CdZn2S2Te (P3m1), neutral Cd vacancy, 24-atom cell, from the pure elements by HSE06 (remark: doubtful: it includes the strain energy of another functional's geometry) => formation energy 3.8 eV
Mo2CrIr5 (Amm2), neutral molybdenum-on-iridium antisite (Mo_{Ir}) (site 2 of 3), relative to the pure elements, supercell of 32 atoms by HSE06 (remark: doubtful: it includes the strain energy of another functional's geometry) => formation energy 0.9 eV
Ag3GaBi3S8 (R-3m), neutral gallium self-interstitial (Ga_{i}), relative to the pure elements, supercell of 30 atoms by PET-MAD-S 1.6 (machine-learned potential) => formation energy -1.1 eV
Mg4CuGa (C2/c), neutral gallium-on-magnesium antisite (Ga_{Mg}) (12-fold site), relative to the pure elements, supercell of 24 atoms by MACE-MPA-0 (machine-learned potential) => formation energy -0.2 eV
LuPtSn (P31m), neutral tin-on-platinum antisite (Sn_{Pt}) (next to 3 Lu and 6 Sn), relative to the pure elements, supercell of 27 atoms by optB88-vdW (remark: doubtful: it includes the strain energy of another functional's geometry) => formation energy 3.2 eV
Ca2NiC2 (P-3m1), neutral missing nickel atom (V_{Ni}), relative to the pure elements, supercell of 30 atoms by r²SCAN => formation energy 1.7 eV
Mg5Zn (R32), neutral missing zinc atom (V_{Zn}), supercell of 48 atoms, under zinc-rich conditions by PET-MAD-S 1.6 (machine-learned potential) => formation energy 0.9 eV
CuTi2O5 (C2/c), neutral O vacancy (3-fold site), 32-atom cell, from the pure elements by r2SCAN+rVV10 (remark: doubtful: it includes the strain energy of another functional's geometry) => formation energy 3.9 eV
ordered Hf0.6Zr0.2Ti0.2N (R3m), neutral missing nitrogen atom (V_{N}) (site 2 of 5), relative to the pure elements, supercell of 40 atoms by PBEsol => formation energy 3.4 eV
MgLa2Rh4Si3 (P-4m2), neutral lanthanum self-interstitial (La_{i}), relative to the pure elements, supercell of 30 atoms by LDA (remark: doubtful: it includes the strain energy of another functional's geometry) => formation energy 2.2 eV
Sc5Ga2Si (Fmmm), neutral missing scandium atom (V_{Sc}) (11-fold site), relative to the pure elements, supercell of 32 atoms by PBEsol (remark: doubtful: it relaxed to a cell whose proportions differ from the given one's by over 8%) => formation energy 2.1 eV
W2CrS4Se2 (P3m1), neutral chromium self-interstitial (Cr_{i}), relative to the pure elements, supercell of 36 atoms by r2SCAN+rVV10 (remark: doubtful: the cells may be in different spin or electronic states, so their differences needn't come from the stated change) => formation energy 0.8 eV
La2Zn2Al3 (P2_1/m), neutral missing lanthanum atom (V_{La}) (12-fold site), relative to the pure elements, supercell of 28 atoms by r2SCAN+SOC => formation energy 4.0 eV
ZrNb5N6 (P-6m2), neutral missing niobium atom (V_{Nb}) (site 3 of 3), relative to the pure elements, supercell of 48 atoms by PET-OMAD-S (machine-learned potential) => formation energy 1.9 eV
La2AsSe (I4_1/amd), neutral missing lanthanum atom (V_{La}), relative to the pure elements, supercell of 32 atoms by LDA (remark: doubtful: it includes the strain energy of another functional's geometry) => formation energy 3.9 eV
CaAg8Zn4 (C2/m), neutral calcium self-interstitial (Ca_{i}), relative to the pure elements, supercell of 26 atoms by r²SCAN (remark: doubtful: the cell, or its vacuum, may be too small for this result) => formation energy 2.0 eV
MgHg5SeTe5 (P1), neutral missing mercury atom (V_{Hg}) (site 3 of 5), relative to the pure elements, supercell of 36 atoms by r2SCAN+D3(BJ)-ATM => formation energy 1.7 eV
In5AlP3As3 (P1), neutral P interstitial, 24-atom cell, from the pure elements by TM (remark: doubtful: it includes the strain energy of another functional's geometry) => formation energy 1.9 eV
LiZn2AlO4 (I-42m), neutral Zn vacancy, 40-atom cell, from the pure elements by vdW-DF (remark: doubtful: it includes the strain energy of another functional's geometry) => formation energy 6.3 eV
Cu5SnAs (P4/mmm), neutral missing copper atom (V_{Cu}) (11-fold site), relative to the pure elements, supercell of 28 atoms by PBEsol => formation energy 0.1 eV
La3CdAlS7 (P6_3), neutral interstitial lithium atom (Li_{i}), relative to the pure elements, supercell of 24 atoms by HSE06 (remark: doubtful: it includes the strain energy of another functional's geometry) => formation energy 0.4 eV
CrMn5Fe2 (I4/mmm), neutral iron-on-manganese antisite (Fe_{Mn}) (next to 2 Cr, 4 Fe and 6 Mn), relative to the pure elements, supercell of 32 atoms by r2SCAN+rVV10 (remark: doubtful: it includes the strain energy of another functional's geometry) => formation energy -0.3 eV
HfIr6Si4 (P-6m2), neutral Hf-on-Ir antisite (11-fold site), 33-atom cell, from the pure elements by r2SCAN+SOC (remark: doubtful: it includes the strain energy of another functional's geometry) => formation energy 0.1 eV
Sr2RuRhSi2 (P-4m2), neutral interstitial boron atom (B_{i}), relative to the pure elements, supercell of 24 atoms by r²SCAN (remark: doubtful: it includes the strain energy of another functional's geometry) => formation energy 1.1 eV